DFT results

According to r²SCAN+rVV10, rhombohedral NiTiF₆ (R-3) has a crystal density of 3.86 g/cm3, a decomposition energy ΔE_d (compound minus competing phases) of -41 meV per atom and a cohesive energy of 5.07 eV per atom. At the r2SCAN level, orthorhombic ScZr₂Sn (Cmcm) shows a crystal density of 6.03 g/cm3, a decomposition energy ΔE_d (compound minus competing phases) of 10 meV per atom, a cohesive energy of 5.13 eV per atom and a density of states at the Fermi level of 0.43 per eV per atom.